First-principles data

| crystal | system | theory | remark | result |
|---|---|---|---|---|
| gas-phase abstraction from Nb(CH3)3Cl2 by OH to form Nb(CH2)(CH3)2Cl2 and H2O | - | r2SCAN-D4//ωB97X-D3(BJ) | the same calculation in ωB97M-V missed its lab check on transition metals' reaction enthalpies; a species has a lower, rearranged form | molar reaction enthalpy Δ_rH at T = 298 K -92.6 kJ mol⁻¹ |
| the gas-phase ligand exchange NbHCl4 + SiH4 → NbH2Cl3 + SiH3Cl | - | CCSD(T)//ωB97X-D3(BJ) | not checked against measurements | molar reaction enthalpy Δ_rH at T = 298 K 43.7 kJ mol⁻¹ |
| the gas-phase ligand exchange RhF6 + SiCl4 → RhClF5 + SiCl3F | - | CCSD(T)//ωB97X-D3(BJ) | not checked against measurements | molar reaction enthalpy Δ_rH at T = 298 K -99.3 kJ mol⁻¹ |
| protolytic elimination of HBr from MoH(O)2Br + H2 to form MoH2(O)2 in the gas phase | - | PBE0-D3(BJ)//ωB97X-D3(BJ) | the same calculation in ωB97M-V missed its lab check on transition metals' reaction enthalpies | molar reaction enthalpy Δ_rH at T = 298 K 143.6 kJ mol⁻¹ |
| protolytic elimination of HCl from GeCl3OCH3 + CH3OH to form GeCl2(OCH3)2 in the gas phase | - | ωB97M-V//ωB97X-D3(BJ) | - | molar reaction enthalpy Δ_rH at T = 298 K 18.4 kJ mol⁻¹; ΔG of reaction at 100 °C and 1 bar 28.9 kJ mol⁻¹; ΔG of reaction at 200 °C and 1 bar 32.0 kJ mol⁻¹; ΔG of reaction at 300 °C and 1 bar 35.0 kJ mol⁻¹; ΔG of reaction at 400 °C and 1 bar 38.0 kJ mol⁻¹ |
| vapor-phase ligand metathesis of SiCl(CH3)3 with GeH4 giving SiH(CH3)3 and GeH3Cl | - | PBE0-D3(BJ)//ωB97X-D3(BJ) | not checked against measurements | molar reaction enthalpy Δ_rH at T = 298 K 48.8 kJ mol⁻¹ |
| gas-phase oxidative addition MoHCp(CO)2 + H2O → MoH2Cp(OH)(CO)2 | - | PBE0-D3(BJ)//ωB97X-D3(BJ) | the same calculation in ωB97M-V missed its lab check on transition metals' reaction enthalpies | molar reaction enthalpy Δ_rH at T = 298 K -29.4 kJ mol⁻¹ |
| gas-phase Ir(hfac)(CO) + SiH2Cl2 oxidative addition yielding IrH(SiHCl2)(hfac)(CO) | hfac: hexafluoroacetylacetonate | PBE0-D3(BJ)//ωB97X-D3(BJ) | the same calculation in ωB97M-V missed its lab check on transition metals' reaction enthalpies | molar reaction enthalpy Δ_rH at T = 298 K -274.2 kJ mol⁻¹ |
| gas-phase PH3 activation by RhCl(PF3) through oxidative addition to yield RhH(PH2)Cl(PF3) | - | PBE0-D3(BJ)//ωB97X-D3(BJ) | the same calculation in ωB97M-V missed its lab check on transition metals' reaction enthalpies; a species has a lower, rearranged form | molar reaction enthalpy Δ_rH at T = 298 K -148.2 kJ mol⁻¹ |
| gas-phase protonolysis MoO2Br2 + CH3C(O)OH → MoO2(CH3C(O)O)Br + HBr | - | r2SCAN-D4//ωB97X-D3(BJ) | the same calculation in ωB97M-V missed its lab check on transition metals' reaction enthalpies | molar reaction enthalpy Δ_rH at T = 298 K 12.1 kJ mol⁻¹ |
| the gas-phase reaction CH3CH2NCH2 → CH2NCH2 + CH3 | - | ωB97M-V//PBE0-D3(BJ) | not checked against measurements | enthalpy change for the reaction at 298 K 324.9 kJ mol⁻¹ |
| gas-phase ligand exchange Hf(N(CH3)2)3Cp + AlH3 → HfH(N(CH3)2)2Cp + AlH2(N(CH3)2) | - | PW6B95-D3(BJ)//ωB97X-D3(BJ) | not checked against measurements | molar reaction enthalpy Δ_rH at T = 298 K -12.6 kJ mol⁻¹ |
| protolytic elimination of HCl from AlCl3 + PH3 to form Al(PH2)Cl2 in the gas phase | - | ωB97M-V//ωB97X-D3(BJ) | - | molar reaction enthalpy Δ_rH at T = 298 K 101.2 kJ mol⁻¹; ΔG of reaction at 100 °C and 1 bar 96.5 kJ mol⁻¹; ΔG of reaction at 200 °C and 1 bar 95.1 kJ mol⁻¹; ΔG of reaction at 300 °C and 1 bar 93.6 kJ mol⁻¹; ΔG of reaction at 400 °C and 1 bar 91.9 kJ mol⁻¹ |
| the gas-phase abstraction TaH3Cp2 + CH3 → TaH2Cp2 + CH4 | - | r2SCAN-D4//ωB97X-D3(BJ) | the same calculation in ωB97M-V missed its lab check on transition metals' reaction enthalpies; strong spin-orbit coupling is left out | molar reaction enthalpy Δ_rH at T = 298 K -159.8 kJ mol⁻¹ |
| protolytic elimination of HF from Nb(CH3O)F4 + CH3OH to form Nb(CH3O)2F3 in the gas phase | - | ωB97M-V//ωB97X-D3(BJ) | this method missed its lab check on transition metals' reaction enthalpies | molar reaction enthalpy Δ_rH at T = 298 K 15.8 kJ mol⁻¹; ΔG of reaction at 100 °C and 1 bar 24.5 kJ mol⁻¹; ΔG of reaction at 200 °C and 1 bar 27.0 kJ mol⁻¹; ΔG of reaction at 300 °C and 1 bar 29.3 kJ mol⁻¹; ΔG of reaction at 400 °C and 1 bar 31.6 kJ mol⁻¹ |
| the gas-phase insertion SiH2Cl2 + SiHCl → SiH2ClSiHCl2 | - | CCSD(T)//ωB97X-D3(BJ) | - | molar reaction enthalpy Δ_rH at T = 298 K -179.0 kJ mol⁻¹ |